{"formula": "tungsten disilicide", "sg": "I4/mmm, tetragonal", "case": "Cl at a vacancy trap on the W sublattice, W vacancy creation plus Cl insertion beside 5 Si, chemical potentials set by Cl₂ gas and pure tungsten", "xc": "PBEsol on rescaled r²SCAN geometries", "remark": "not checked against measurements; vacancy energies converge slowly with the cell's size in this crystal", "solution energy E_sol excluding zero-point energy [eV]": 5.50, "energy of dissolution (r2SCAN ZPVE included) [eV]": 5.53}
{"formula": "C on O's site with added H near the interface of amorphous SiO2 on amorphous InGaZnO4", "case": "2.2 Å into the amorphous InGaZnO4 from interface 2", "xc": "HISS", "remark": "one site in one model; includes a wider rearrangement of the stack; an unsure charge correction; not checked against measurements", "dissociation energy for release of a free H atom, defect charge q = +3 in both initial and final states [eV]": 4.36, "dissociation energy for release of a free H atom, defect charge q = +2 in both initial and final states [eV]": 2.38, "energy gain on capture of a free H atom (positive if bound), Fermi level at the a-InGaZnO₄ conduction band minimum [eV]": 2.72}